crystal	symmetry	system	theory	E_vac − E_F [eV]
cubic ScNi₂Ga	Fm3̄m, No. 225	(110)-oriented surface, spin-paired calculation	r²SCAN+rVV10	3.99